## Rh2Y3Si3 [Cmcm]
r2SCAN results
modulus of rigidity (G): 69 GPa
Young's modulus of elasticity: 172 GPa

## CsS(011) [Immm] on CdAs2(100) [I4122]
r2SCAN+rVV10 results
work of separation: 0.540 J m-2
shortest nearest-neighbour distance across the interface: 2.50 angstrom
interface dipole: -2.11 eV

## BP(001) contacted by HfSi
r2SCAN with HSE06 band edges results
remark: this method failed a lab check: a barrier's change between two contacts on one III–V crystal; this method failed a lab check: a barrier's change between two nitrides or other such compounds on Si or Ge
ΦBn: 0.961 eV
ΦBp: 0.986 eV

## CuS(0001) [P63/mmc] on Si2N2O(010) [Cmc21]
r2SCAN+rVV10 results
remark: this method failed a lab check: work of separation
work of separation: 1.07 J m-2

## InSe(0001) [P63/mmc] with a ZrSi2(010) [Cmcm] overlayer
r2SCAN+rVV10 with HSE06 band edges results
remark: this method failed a lab check: a barrier's change between two metals on one substrate
ΦBn: 0.382 eV
ΦBp: 0.740 eV

## Sn(100) [I41/amd] on Al(100) [Fm-3m], coincidence cell 4
r2SCAN+rVV10 results
work of separation: 1.37 J m-2
shortest nearest-neighbour distance across the interface: 2.88 angstrom
Φ(film) − Φ(substrate): -0.0976 eV

## Al0.1875Ga0.8125Sb–InAs0.875Sb0.125 heterointerface, pseudomorphic on GaSb(110)
HSE06+SOC results
conduction band offset ΔEc (positive if lower in the first layer): -1.03 eV
valence band offset ΔEv (positive if lower in the second layer): 0.378 eV
theoretical Eg(first layer): 0.802 eV
theoretical Eg(second layer): 0.147 eV

## ZnSiO3(110) [C2/c] on CuInS2(101) [I-42d]
r2SCAN+rVV10 results
work of separation: 0.917 J m-2
shortest nearest-neighbour distance across the interface: 2.12 angstrom
interface dipole: 0.456 eV

## Tc3Si–a-HfSiO4 interface
r2SCAN results
remark: a learned potential made the glass; this method failed a lab check: effective work function on HfO₂
eWF: 4.25 eV

## ZrRu(100) [Pm-3m] on TiN(100) [Fm-3m]
r2SCAN+rVV10 results
work of separation: 2.94 J m-2
shortest nearest-neighbour distance across the interface: 2.14 angstrom
Φ(film) − Φ(substrate): 1.31 eV

## Na(110) [Im-3m] on Hf3Si2(110) [P4/mbm]
r2SCAN+rVV10 results
work of separation: 1.63 J m-2
shortest nearest-neighbour distance across the interface: 3.01 angstrom
Φ(film) − Φ(substrate): -1.46 eV

## P-6m2 GaSe(0001) on Pnma YF3(101)
r2SCAN+rVV10 with HSE06 band edges results
valence band offset ΔEv (positive if lower in the substrate): 5.14 eV
conduction band offset ΔEc (positive if lower in the substrate): -3.39 eV

## Sn3Ti2 [Cmce]
r2SCAN results
work of adhesion to MgO(001) (r2SCAN): 0.48 J m-2
r2SCAN ratio of work of adhesion on MgO(001) to work of cohesion: 0.20

## Hf3Ni on amorphous ZrO2
r2SCAN with HSE06 band edges results
remark: a learned potential made the glass; doubtful
ΦBp: 4.21 eV

## Al(111) [Fm-3m] on Ti3AlC2(0001) [P63/mmc]
r2SCAN+rVV10 results
work of separation: 3.64 J m-2
shortest nearest-neighbour distance across the interface: 2.68 angstrom
Φ(film) − Φ(substrate): -0.712 eV

## GaSb–Al0.9375Ga0.0625Sb heterointerface, pseudomorphic on InAs0.75Sb0.25(001)
HSE06+SOC results
conduction band offset ΔEc (positive if lower in the first layer): 0.553 eV
valence band offset ΔEv (positive if lower in the second layer): 0.483 eV
theoretical Eg(first layer): 0.401 eV
theoretical Eg(second layer): 1.44 eV

## CdSe(110) [F-43m] with a Hf3Al3C5(0001) [P63/mmc] overlayer
r2SCAN+rVV10 with HSE06 band edges results
remark: this method failed a lab check: a barrier's change between two metals on one substrate
ΦBn: -0.127 eV
ΦBp: 1.52 eV

## potassium hexafluoroniobate(102) surface [P42/mcm]
r2SCAN results
surface energy: 0.1 J m-2

## HfZrO4(101) [P-1] [baddeleyite (-101)] with a TaAs(001) [I41md] overlayer
r2SCAN+rVV10 with HSE06 band edges results
remark: this method failed a lab check: a barrier's change between two metals on one substrate
ΦBn: 0.823 eV
ΦBp: 4.55 eV

## ThTe(110) [Pm-3m] on InOF(100) [Fddd]
r2SCAN+rVV10 results
shortest nearest-neighbour distance across the interface: 2.03 angstrom
interface dipole: -2.96 eV

## Fm-3m Au(111) on R-3m La2GeI2(0001)
r2SCAN+rVV10 with HSE06 band edges results
remark: this method failed a lab check: a barrier's change between two metals on one substrate
ΦBn: 0.121 eV
ΦBp: 0.515 eV

## HfSi2(010) [Cmcm] on Co(0001) [P63/mmc], coincidence cell 3
r2SCAN+rVV10 results
work of separation: 4.26 J m-2
shortest nearest-neighbour distance across the interface: 2.24 angstrom
Φ(film) − Φ(substrate): 0.262 eV

## RuAl(110) on LaScO3(010) (orthorhombic perovskite structure)
r2SCAN+rVV10 results
interfacial spacing d: 1.52 angstrom

## a-Al0.8Y0.2O1.5/GaN insulator-semiconductor interface
r2SCAN with hybrid band edges results
remark: a learned potential made the glass; this method failed a lab check: barrier for electrons
electron tunneling barrier: 2.20 eV

## Fm-3m PaN(100) on Fddd TiSi2(010)
r2SCAN+rVV10 results
work of separation: 2.55 J m-2
shortest nearest-neighbour distance across the interface: 1.88 angstrom
Φ(film) − Φ(substrate): -1.65 eV

## NiSi3P4(102) [I-42m]/SiO2(10-10) [P3221]
r2SCAN+rVV10 with HSE06 band edges results
valence band offset ΔEv (positive if lower in the substrate): 4.59 eV
conduction band offset ΔEc (positive if lower in the substrate): -2.37 eV

## InAs–Zn0.5Cd0.5Se0.25Te0.75 heterointerface, pseudomorphic on InAs(110)
HSE06+SOC results
remark: this method failed a lab check: barrier for electrons
conduction band offset ΔEc (positive if lower in the first layer): 0.986 eV

## InGaAs2(001) contacted by La
r2SCAN results
interface energy: -3.96 J m-2

## HfSi2(010) [Cmcm] on TiSi2(010) [Cmcm]
r2SCAN+rVV10 results
work of separation: 4.98 J m-2
shortest nearest-neighbour distance across the interface: 2.64 angstrom
Φ(film) − Φ(substrate): -0.0813 eV

## SnSe(100) [Pnma]/RbLuS2(10-14) [R-3m]
r2SCAN+rVV10 with HSE06 band edges results
valence band offset ΔEv (positive if lower in the substrate): 0.937 eV
conduction band offset ΔEc (positive if lower in the substrate): -1.31 eV

## MgGeAs2(001) [I-42d] with a V2AlC(0001) [P63/mmc] overlayer
r2SCAN+rVV10 with HSE06 band edges results
remark: this method failed a lab check: a barrier's change between two metals on one substrate
ΦBn: 1.20 eV
ΦBp: 0.311 eV

## In2Sc4O [I4/mmm]
r2SCAN results
remark: the crystal is unstable
energy liberated by reaction with solid Al: 0.74 eV per Al atom